Relaxed structures from a DFT study of a neutral N atom on Si's site in clean Si(001)-2×1, strained by +3.0% in its plane

They can include metastable forms and reference structures, such as a clean host or a free molecule. Learned potentials proposed many of the starting structures, and made any amorphous part.

A slab (H32NSi223, net moment 1 μB), relaxed in r2SCAN+rVV10 with the first 64 atoms held:
256
Lattice="15.836 0 0 0 15.836 0 0 0 30" pbc="T T F"
H 1.154 1.98 6
H 2.805 1.98 6
H 5.113 1.98 6
H 6.764 1.98 6
H 9.072 1.98 6
H 10.723 1.98 6
H 13.031 1.98 6
H 14.682 1.98 6
H 1.154 5.939 6
H 2.805 5.939 6
H 5.113 5.939 6
H 6.764 5.939 6
H 9.072 5.939 6
H 10.723 5.939 6
H 13.031 5.939 6
H 14.682 5.939 6
H 1.154 9.898 6
H 2.805 9.898 6
H 5.113 9.898 6
H 6.764 9.898 6
H 9.072 9.898 6
H 10.723 9.898 6
H 13.031 9.898 6
H 14.682 9.898 6
H 1.154 13.857 6
H 2.805 13.857 6
H 5.113 13.857 6
H 6.764 13.857 6
H 9.072 13.857 6
H 10.723 13.857 6
H 13.031 13.857 6
H 14.682 13.857 6
Si 0 1.98 6.942
Si 3.959 1.98 6.942
Si 7.918 1.98 6.942
Si 11.877 1.98 6.942
Si 0 5.939 6.942
Si 3.959 5.939 6.942
Si 7.918 5.939 6.942
Si 11.877 5.939 6.942
Si 0 9.898 6.942
Si 3.959 9.898 6.942
Si 7.918 9.898 6.942
Si 11.877 9.898 6.942
Si 0 13.857 6.942
Si 3.959 13.857 6.942
Si 7.918 13.857 6.942
Si 11.877 13.857 6.942
Si 0 0 8.273
Si 3.959 0 8.273
Si 7.918 0 8.273
Si 11.877 0 8.273
Si 0 3.959 8.273
Si 3.959 3.959 8.273
Si 7.918 3.959 8.273
Si 11.877 3.959 8.273
Si 0 7.918 8.273
Si 3.959 7.918 8.273
Si 7.918 7.918 8.273
Si 11.877 7.918 8.273
Si 0 11.877 8.273
Si 3.959 11.877 8.273
Si 7.918 11.877 8.273
Si 11.877 11.877 8.273
Si 1.983 0 9.591
Si 5.948 0 9.607
Si 9.897 0 9.598
Si 13.86 0 9.6
Si 1.98 3.954 9.586
Si 5.95 3.967 9.607
Si 9.873 4.009 9.642
Si 13.859 3.959 9.598
Si 1.979 7.918 9.587
Si 5.927 7.918 9.582
Si 9.905 7.918 9.588
Si 13.858 7.918 9.597
Si 9.873 11.827 9.642
Si 1.98 11.882 9.586
Si 5.95 11.869 9.607
Si 13.859 11.877 9.598
Si 1.995 1.979 10.911
Si 5.961 1.989 10.929
Si 9.907 1.996 10.914
Si 13.87 1.981 10.926
Si 1.97 5.933 10.897
Si 13.854 5.939 10.922
Si 5.931 5.964 10.927
Si 1.97 9.903 10.897
Si 5.931 9.872 10.928
Si 13.854 9.897 10.922
Si 5.961 13.847 10.929
Si 9.907 13.84 10.914
Si 1.995 13.857 10.911
Si 13.87 13.855 10.926
Si 9.834 6.034 11.012
Si 9.834 9.802 11.012
Si 0.027 1.979 12.241
Si 3.972 1.983 12.239
Si 7.949 2.049 12.249
Si 11.885 1.985 12.243
Si 0.014 5.937 12.235
Si 3.939 5.94 12.217
Si 0.013 9.899 12.235
Si 3.939 9.896 12.217
Si 7.949 13.786 12.249
Si 0.026 13.856 12.241
Si 3.972 13.854 12.239
Si 11.885 13.851 12.243
Si 11.876 5.954 12.251
Si 11.876 9.884 12.251
Si 7.805 6.29 12.369
Si 7.806 9.545 12.369
N 7.451 7.918 13.211
Si 3.996 7.918 13.527
Si 0.037 0 13.565
Si 3.976 0.001 13.56
Si 7.958 0 13.554
Si 11.89 0 13.562
Si 0.043 3.96 13.562
Si 3.981 3.967 13.555
Si 11.896 3.968 13.565
Si 7.949 4.114 13.563
Si 0.083 7.918 13.553
Si 11.988 7.919 13.577
Si 7.951 11.721 13.563
Si 0.042 11.876 13.562
Si 3.981 11.87 13.554
Si 11.896 11.869 13.566
Si 6.164 7.917 14.524
Si 2.011 0 14.911
Si 5.973 0.001 14.851
Si 9.924 0 14.91
Si 13.884 -0.001 14.862
Si 2.02 3.961 14.907
Si 5.979 3.96 14.854
Si 9.928 3.978 14.907
Si 13.895 3.96 14.862
Si 2.049 7.918 14.898
Si 13.96 7.919 14.873
Si 2.019 11.874 14.905
Si 5.98 11.876 14.851
Si 9.929 11.858 14.909
Si 13.894 11.875 14.864
Si 10.158 7.918 15.018
Si 6.072 6.005 16.04
Si 6.07 9.83 16.037
Si 2.023 1.982 16.244
Si 5.987 1.979 16.164
Si 9.934 1.988 16.236
Si 13.897 1.98 16.173
Si 2.045 5.945 16.234
Si 13.924 5.938 16.176
Si 2.046 9.891 16.233
Si 13.926 9.898 16.181
Si 9.934 13.849 16.237
Si 2.024 13.853 16.243
Si 5.986 13.857 16.16
Si 13.898 13.856 16.177
Si 9.981 5.93 16.267
Si 9.98 9.905 16.269
Si 4.113 5.987 17.449
Si 4.112 9.853 17.448
Si 0.006 1.981 17.532
Si 4.051 1.98 17.524
Si 7.926 1.982 17.53
Si 11.958 1.985 17.531
Si 0.029 5.94 17.533
Si 7.945 5.953 17.506
Si 0.034 9.897 17.538
Si 7.94 9.884 17.502
Si 0.01 13.854 17.535
Si 4.052 13.85 17.521
Si 7.922 13.856 17.526
Si 11.958 13.855 17.534
Si 11.997 5.934 17.552
Si 11.996 9.896 17.555
Si 4.083 3.993 18.802
Si 7.915 3.972 18.84
Si 4.102 7.922 18.829
Si 7.949 7.919 18.847
Si 4.085 11.843 18.805
Si 7.898 11.865 18.834
Si 4.083 15.83 18.848
Si 0.021 0 18.857
Si 7.938 -0.001 18.853
Si 11.991 0.005 18.854
Si 11.98 3.954 18.871
Si 15.825 3.961 18.854
Si 0.031 7.917 18.861
Si 12.01 7.913 18.871
Si 0.005 11.875 18.861
Si 11.977 11.882 18.87
Si 2.037 3.98 20.021
Si 2.052 11.857 20.042
Si 9.921 11.871 20.049
Si 2.062 0.004 20.065
Si 9.938 3.966 20.068
Si 2.08 7.91 20.053
Si 9.979 7.925 20.072
Si 9.971 15.829 20.072
Si 13.933 0.006 20.291
Si 5.985 3.97 20.276
Si 13.902 3.958 20.313
Si 6.026 7.925 20.282
Si 13.945 7.911 20.303
Si 5.979 11.866 20.287
Si 13.907 11.877 20.303
Si 6.016 15.829 20.287
Si 2.05 2.001 21.32
Si 2.048 5.935 21.339
Si 2.075 9.892 21.346
Si 2.077 13.84 21.339
Si 9.948 13.844 21.344
Si 9.974 1.985 21.355
Si 9.978 5.939 21.361
Si 9.952 9.905 21.351
Si 5.986 1.982 21.642
Si 13.933 1.975 21.681
Si 5.985 5.946 21.652
Si 13.933 5.941 21.688
Si 6.013 9.892 21.673
Si 13.905 9.893 21.668
Si 6.014 13.852 21.664
Si 13.904 13.862 21.662
Si 3.895 1.914 22.845
Si 8.083 1.994 22.831
Si 8.085 5.928 22.837
Si 0.183 9.905 22.83
Si 0.183 13.836 22.821
Si 11.825 1.883 22.863
Si 0.21 2.107 22.858
Si 0.204 5.822 22.876
Si 3.897 6.028 22.865
Si 11.826 6.037 22.87
Si 3.913 9.796 22.861
Si 11.807 9.818 22.87
Si 8.108 10.016 22.881
Si 8.107 13.732 22.875
Si 3.918 13.94 22.853
Si 11.804 13.933 22.862
Si 1.101 0.046 23.539
Si 3.002 3.97 23.565
Si 1.111 7.871 23.565
Si 9.008 7.965 23.567
Si 10.91 11.876 23.57
Si 9.002 15.788 23.555
Si 11.124 3.959 23.703
Si 3.224 11.871 23.715
Si 8.834 3.959 23.892
Si 0.932 11.873 23.888
Si 3.315 0.013 24.155
Si 3.328 7.911 24.215
Si 11.227 7.929 24.207
Si 11.221 15.825 24.193
Si 0.78 3.96 24.265
Si 8.686 11.876 24.274
